{"formula": "TbReCo intermetallic", "sg": "Cmcm, No. 63", "xc": "DFT (r2SCAN)", "share of the positive part of the expansion at 300 K that modes with a negative Grüneisen parameter cancel, by r2SCAN [%]": 0.00, "mean linear thermal expansion at 300 K in the full quasi-harmonic approximation by r2SCAN [10⁻⁶/K]": 8.2, "thermal stress on silicon for each kelvin (from the expansion by r2SCAN) [MPa/K]": 1.06}